First-principles data

compound & space group & case & theory & remark & result \\
\hline
rhombohedral Li$_2$IrWO$_6$ (lithium iridium tungsten oxide) & #148 & - & DFT (PBE) & - & density of states within about 0.2 eV of the Fermi level 0.469 states/eV per atom; spin polarisation near the Fermi level -68.88 %; largest spin moment on one atom 0.575 μB \\
trigonal InAl$_2$P$_3$ (indium aluminum phosphide) & #156 & - & DFT (LDA) & doubtful & density of states within about 0.2 eV of the Fermi level 0.320 states/eV per atom \\
tetragonal Ba$_2$TiTaO$_6$ (barium titanium tantalum oxide) & #123 & - & PW91 & - & density of states within about 0.2 eV of the Fermi level 0.231 states/eV per atom \\
hexagonal MoReS$_4$ (molybdenum rhenium sulfide) & #187 & - & DFT (LDA) & - & density of states within about 0.2 eV of the Fermi level 0.612 states/eV per atom; largest spin moment on one atom 0.000 μB \\
TaMo & Cmmm & +2.25% biaxial strain in the (100) plane & PBE+SOC & - & density of states within about 0.2 eV of the Fermi level 0.757 states/eV per atom; mean Fermi velocity 6.189 10⁵ m/s \\
hexagonal Pd$_3$Ni$_3$GeSi$_2$ & #174 & - & WC & - & density of states within about 0.2 eV of the Fermi level 0.247 states/eV per atom \\
trigonal In$_2$NP & #164 & - & rev-vdW-DF2 & - & density of states within about 0.2 eV of the Fermi level 0.401 states/eV per atom; mean Fermi velocity 6.734 10⁵ m/s \\
orthorhombic W$_2$In$_2$BC & #38 & - & LAK & - & density of states within about 0.2 eV of the Fermi level 0.403 states/eV per atom \\
hexagonal TaCrN$_2$ (tantalum chromium nitride) & #187 & under 6 GPa pressure & DFT (PBEsol) & - & density of states within about 0.2 eV of the Fermi level 0.665 states/eV per atom; mean Fermi velocity 2.252 10⁵ m/s; spin polarisation near the Fermi level 40.32 %; largest spin moment on one atom 0.594 μB \\
rhombohedral Sb & #166 & ε_[0001] = -0.75%, uniaxial & DFT (PBE) & doubtful: the k-mesh, or the interpolation on it, may be too coarse & density of states within about 0.2 eV of the Fermi level 0.063 states/eV per atom \\
monoclinic Co-Ir-Al compound CoIrAl$_5$ & #8 & - & DFT (PBE) & - & density of states within about 0.2 eV of the Fermi level 0.428 states/eV per atom \\
hexagonal Mo-Ru compound MoRu$_4$ & #187 & +2% (0001) biaxial strain & DFT (PBEsol) & - & density of states within about 0.2 eV of the Fermi level 0.955 states/eV per atom; energy relative to the unstrained cell 20.49 meV/atom; mean in-plane stress, positive in tension 11.56 GPa \\
trigonal Si$_2$CGe & #156 & ε_[0001] = -1.2%, uniaxial & WC & - & density of states within about 0.2 eV of the Fermi level 0.212 states/eV per atom; mean Fermi velocity 4.739 10⁵ m/s \\
InGaNAs & R3m & - & DFT (PBE) & - & density of states within about 0.2 eV of the Fermi level 0.108 states/eV per atom \\
Ni4GeSi3 & R3 & +1% biaxial strain in the (0001) plane & LDA (VWN) & - & density of states within about 0.2 eV of the Fermi level 0.342 states/eV per atom \\
orthorhombic GeSiCSn & #25 & - & PW91 & - & density of states within about 0.2 eV of the Fermi level 0.295 states/eV per atom; mean Fermi velocity 7.950 10⁵ m/s \\
rhombohedral TaWMoN$_3$ (tantalum tungsten molybdenum nitride) & #146 & +1.5% (0001) biaxial strain & DFT (PBEsol) & doubtful: the average over energy may be far from the value at the Fermi level itself, and can even change the other way & density of states within about 0.2 eV of the Fermi level 0.491 states/eV per atom \\
CoAg & P63/mmc & - & DFT (PBE) & - & density of states within about 0.2 eV of the Fermi level 0.883 states/eV per atom; mean Fermi velocity 3.826 10⁵ m/s; spin polarisation near the Fermi level -66.66 %; largest spin moment on one atom 1.799 μB \\
hexagonal MnFeSi (manganese iron silicide) & #194 & in the unit cell of MnFeGe & DFT (PBE) & - & density of states within about 0.2 eV of the Fermi level 0.699 states/eV per atom; spin polarisation near the Fermi level -7.55 %; largest spin moment on one atom 2.342 μB \\
orthorhombic PbTi$_3$Ge$_4$ (lead titanium germanide) & #38 & in the unit cell of PbSi$_3$Ge$_4$ & DFT (PBE) & - & density of states within about 0.2 eV of the Fermi level 0.817 states/eV per atom; spin polarisation near the Fermi level 21.15 %; largest spin moment on one atom 0.386 μB \\
hexagonal TiW$_2$CN$_2$ & #187 & - & DFT (PBEsol) & - & density of states within about 0.2 eV of the Fermi level 0.247 states/eV per atom; Drude plasma energy (mean over directions) 2.563 eV; Drude plasma energy (in the basal plane) 2.997 eV; Drude plasma energy (along c) 1.318 eV; resistivity times mean free path, ρλ (mean over directions) 25.87 10⁻¹⁶ Ω m²; resistivity times mean free path, ρλ (in the basal plane) 18.76 10⁻¹⁶ Ω m² \\
tetragonal Fe-Co-Pd compound FeCo$_2$Pd & #99 & - & revPBE & - & density of states within about 0.2 eV of the Fermi level 0.844 states/eV per atom; mean Fermi velocity 3.398 10⁵ m/s; spin polarisation near the Fermi level -62.04 %; largest spin moment on one atom 2.815 μB \\
Cr$_3$Se$_4$ (chromium selenide) & - & 2D sheet, uniaxial strain of +1% parallel to the shortest primitive vector & PW91 & - & density of states within about 0.2 eV of the Fermi level 0.470 states/eV per atom; spin polarisation near the Fermi level 95.06 %; largest spin moment on one atom 3.345 μB \\
orthorhombic MoGeSi & #65 & +2.4% strain along [001], no Poisson relaxation & revPBE & - & density of states within about 0.2 eV of the Fermi level 0.140 states/eV per atom \\